Simulation summary

At the r2SCAN level, Bi3Ca2Pd4 (No. 64) shows a ρλ along the worst axis of 29.0 ×10⁻¹⁶ Ω m².
At the r2SCAN level, Au5ScZn4 (No. 123) shows a ρλ along the worst axis of 17.0 ×10⁻¹⁶ Ω m².
According to r2SCAN, AuORb5 (No. 15) has a ρλ along the worst axis of 109 ×10⁻¹⁶ Ω m².
According to r2SCAN, Al2GaSrZn (No. 44) has a ρλ along the worst axis of 38.2 ×10⁻¹⁶ Ω m².
According to r2SCAN, EuMnH5 (Pnma) has a ρλ along the worst axis of 406 ×10⁻¹⁶ Ω m² and a spin polarisation of the current of -60 %.
At the r2SCAN+U level, Eu2Mo2O7 (No. 166) shows a ρλ along the worst axis of 146 ×10⁻¹⁶ Ω m² and a spin polarisation of the current of 100 %.
According to r2SCAN, Ca4GaRu (No. 15) has a ρλ along the worst axis of 86.6 ×10⁻¹⁶ Ω m².
At the r2SCAN level, Zr2TiPt9 (P4/mmm) shows a ρλ along the worst axis of 68.9 ×10⁻¹⁶ Ω m².
At the r2SCAN level, IrNi3 (No. 12) shows a ρλ along the worst axis of 12.6 ×10⁻¹⁶ Ω m² and a spin polarisation of the current of 13 %.
According to r2SCAN, GePt3Y2 (No. 166) has a ρλ along the worst axis of 25.7 ×10⁻¹⁶ Ω m².
According to r2SCAN, MnNi12In3 (P4/mmm) has a ρλ along the worst axis of 16.8 ×10⁻¹⁶ Ω m² and a spin polarisation of the current of 38 %.
At the r2SCAN level, FeNi2Rh (No. 139) shows a ρλ along the worst axis of 12.5 ×10⁻¹⁶ Ω m² and a spin polarisation of the current of 53 %.
According to r2SCAN, Ge5SeY8 (No. 82) has a ρλ along the worst axis of 45.9 ×10⁻¹⁶ Ω m² and a spin polarisation of the current of 91 %.
At the r2SCAN level, CaSn3Sr (No. 63) shows a ρλ along the worst axis of 91.7 ×10⁻¹⁶ Ω m².
According to r2SCAN, BaInSnZn2 (No. 129) has a ρλ along the worst axis of 42.9 ×10⁻¹⁶ Ω m².
According to r2SCAN+rVV10, InSnSe (P-3m1) has a ρλ along the worst axis of 285 ×10⁻¹⁶ Ω m².